DFT results

[DFT (LDA)] TiPdNi2Si4 (Pm), -3% biaxial strain in the (001) plane, other dimensions held: theoretical energy gap = 0.00 eV
[DFT-PBEsol] Sc2GeSb2Se7 (P-3m1, trigonal): theoretical energy gap = 0.35 eV
[DFT-PBE] PdNi3 (C2/m, monoclinic), +0.8% uniaxial strain parallel to [001]: lattice constant a = 8.109 Å, cell parameter along the b axis = 3.639 Å, unit-cell edge length c = 7.363 Å, calculated density = 9.674 g/cc, average nearest-neighbour interatomic distance = 2.501 Å, shortest Pd–neighbor distance in the first coordination shell = 2.545 Å
[MACE-MPA-0 (machine-learned potential)] Ga4Al3As7 (Cm, monoclinic): E_f = -0.41 eV atom⁻¹
[PBE+D3] demicheleite-(Br) (BiSBr), under biaxial strain of -4.5% in the (100) plane, other dimensions fixed: E_strain = 32.52 meV atom⁻¹, average in-plane stress (tensile positive) = -4.753 GPa
[r2SCAN+D3(BJ)] TaWMoS6 (P3m1), -1.5% biaxial strain in the (0001) plane: theoretical energy gap = 0.00 eV
[PET-OMAD-S (machine-learned potential)] YGa5N6 (P2/m, monoclinic): lowest zone-centre optic mode frequency (negative when imaginary) = -53.53 1/cm
[HSE06@PBE] β-Ge3N4 (P6_3/m, hexagonal): theoretical energy gap = 3.26 eV
[DFT-r2SCAN] Ce2GaSb4As (I4mm, tetragonal), under biaxial strain of -3.6% in the (001) plane, other dimensions fixed: average nearest-neighbour interatomic distance = 3.022 Å, shortest As–neighbor distance in the first coordination shell = 3.021 Å, maximum first-shell As–neighbour separation r_max = 3.414 Å
[PET-OMat-S+D3(BJ) (machine-learned potential)] Ta3NbSe16I2 (F222), +1% uniaxial strain along [001]: mean atomic volume = 25.5 Å³/atom
[SevenNet-l3i5 (machine-learned potential)] Hg3S2Se (P3m1): mean atomic volume = 28.3 Å³/atom
[MACE-MPA-0 (machine-learned potential)] PbCaO2 (Pmma) (remark: without LO-TO splitting): maximum zone-center phonon frequency (no LO-TO splitting) = 295 1/cm
[PBE+U] LiCr2IO6 (P-31m, trigonal): mean atomic volume = 10.9 Å³/atom
[DFT-PBEsol] CdZn2P2 (P-42m, tetragonal), external pressure of 5 GPa: lattice constant a = 5.636 Å, unit-cell edge length c = 5.773 Å, calculated density = 5.527 g/cc, average nearest-neighbour interatomic distance = 2.428 Å, shortest Cd–neighbor distance in the first coordination shell = 2.560 Å, maximum first-shell Cd–neighbour separation r_max = 2.886 Å
[DFT-PBEsol] SrAuSi3 (I4mm, tetragonal), (001) plane strained biaxially by +0.75%: DOS within ~0.2 eV of EF = 0.265 states/eV per atom, E_strain = 1.104 meV atom⁻¹, average in-plane stress (tensile positive) = 1.049 GPa
[DFT-PBEsol] Al2Se3 (Cc): lattice constant a = 11.67 Å, cell parameter along the b axis = 6.702 Å, unit-cell edge length c = 7.326 Å, calculated density = 3.935 g/cc, average nearest-neighbour interatomic distance = 2.367 Å, ∠(a, c) of the conventional cell = 121.0 degrees [measured: density 3.91 g/cm³ (monoclinic)]